Simulation summary

Q: What does DFT (PBEsol) give for BaSr2FeO5 [Immm] (remark: doubtful)?
A: The frequency of the lowest Γ-point optical mode (negative values denote imaginary frequencies) is 70.42 1/cm.

Task: estimate the DFT (PBEsol) result for InGa2Sb3 [Cmc21].
Answer: frequency of the lowest Γ-point optical mode (negative values denote imaginary frequencies) 29.00 1/cm

Q: What does PET-MAD-S 1.6 (machine-learned potential) give for Rh2Sn3 [P63/mmc]?
A: The frequency of the lowest Γ-point optical mode (negative values denote imaginary frequencies) is 57.20 1/cm.

Task: estimate the SevenNet-l3i5+D3(BJ) (machine-learned potential) result for Ca4ZnO5 [I4].
Answer: frequency of the lowest Γ-point optical mode (negative values denote imaginary frequencies) 109.4 1/cm

Task: estimate the MACE-MPA-0 (machine-learned potential) result for Zr3Rh2PdAl3 [P-62m].
Answer: frequency of the lowest Γ-point optical mode (negative values denote imaginary frequencies) 99.68 1/cm

Task: estimate the PET-OMat-S (machine-learned potential) result for YRhAu2 [I4/mmm].
Answer: frequency of the lowest Γ-point optical mode (negative values denote imaginary frequencies) 78.31 1/cm

Task: estimate the MACE-MPA-0 (machine-learned potential) result for SrCrNiP2 [I-4m2].
Answer: frequency of the lowest Γ-point optical mode (negative values denote imaginary frequencies) 100.2 1/cm

Q: What does DFT (PBEsol) give for Nb6Mo5Cu [Immm]?
A: The frequency of the lowest Γ-point optical mode (negative values denote imaginary frequencies) is 114.1 1/cm.

Task: estimate the PET-OMAD-S (machine-learned potential) result for Ag3Te2 [P-421m].
Answer: frequency of the lowest Γ-point optical mode (negative values denote imaginary frequencies) 42.90 1/cm

Q: What does MACE-MPA-0 (machine-learned potential) give for InSnI3 [R-3]?
A: The frequency of the lowest Γ-point optical mode (negative values denote imaginary frequencies) is 25.52 1/cm.

Q: What does DFT (PBEsol) give for TiVSn [I4/mmm]?
A: The frequency of the lowest Γ-point optical mode (negative values denote imaginary frequencies) is 88.73 1/cm.

Q: What does PET-OMat-S (machine-learned potential) give for V3WRu2 [Cmmm]?
A: The frequency of the lowest Γ-point optical mode (negative values denote imaginary frequencies) is 117.8 1/cm.